DFT results

| formula | space group | system | functional | result |
|---|---|---|---|---|
| α-alane (aluminum hydride) | - | biaxial ε∥ = -1.6%, (0001) plane | MACE-MPA-0 (machine-learned potential) | energy relative to the unstrained structure 1.112 meV per atom; average in-plane stress (tensile positive) -1.309 GPa |
| TiNi4Al | F-43m | -2.4% biaxial strain in the (001) plane, other dimensions held | CHGNet 0.3.0 (machine-learned potential) | energy relative to the unstrained structure 20.78 meV per atom; average in-plane stress (tensile positive) -12.44 GPa |
| S5SeSn2Ti | P3m1 | +1.5% [0001] uniaxial strain | PBE+D3(BJ) | energy relative to the unstrained structure 0.188 meV per atom; uniaxial stress σ (positive in tension) 0.455 GPa |
| rutile titanium dioxide | - | biaxial ε∥ = +1.5%, (001) plane | GGA-PBE | energy relative to the unstrained structure 4.402 meV per atom; average in-plane stress (tensile positive) 4.711 GPa |